The (001) facet of baddeleyite (zirconium(IV) oxide) (8.0 Å thin film) was studied in MACE-MPA-0 (machine-learned potential), where its specific surface energy equals 1.03 J/m2. Measurements on ZrO2 (monoclinic, P21/c) find a mean surface energy of 3.4 J/m² (surface enthalpy, anhydrous surface, averaged over facets, calorimetry on nanoparticles).